DFT results

r²SCAN gives Zr2CoP (P21/m) a magnetic moment of 0.00 μB per atom.
r2SCAN, quasi-harmonic to first order gives CaMgSi (P4/nmm) a thermal expansion along c at 300 K by r2SCAN of 12.6 10⁻⁶/K.
HSE predicts that Br3CsMg (P63/mmc) has a theoretical least direct gap of 5.47 eV.
r²SCAN predicts that N6Sc5Y (C2/m) has a volume of 11.9 Å³ per atom.
r²SCAN predicts that the (20-1) surface of NbAs2 (C2/m) has a work function of 4.99 eV.
GGA-PBEsol gives S5Sc6 (C2/m) a shear modulus of 52 GPa and a Young's modulus of 133 GPa.
HSE predicts that Si2BP (Pmm2) has a theoretical least direct gap of 0.86 eV.
r2SCAN+rVV10 gives hillite Ca2Zn(PO4)2·2H2O a density of 3.38 g/cm³, an energy above competing phases of -10 meV/atom and a cohesive energy of 5.00 eV/atom.
r²SCAN gives Fe2Ni (Cmcm) a density of 8.15 g/cm³, an energy above competing phases of 37 meV/atom, a cohesive energy of 4.70 eV/atom and a states at Fermi level of 0.41 per eV per atom.
PBEsol+DMFT at 600 K with a fixed double counting, paramagnetic gives Fe7Ni3 (P4/mmm) (double counting: fixed, bands: pbesol, kelvin: 600) a paramagnet's gap by DMFT of 0.0 eV, a lasting local moment by DMFT of 2.16 μB and an instantaneous local moment by DMFT of 2.546 μB.
HSE gives AsCsMg (P4/nmm) a theoretical band gap of 1.81 eV.
r²SCAN predicts that the Au2MgS4Sn (10-1) surface (P2) has a surface energy of 0.30 J/m².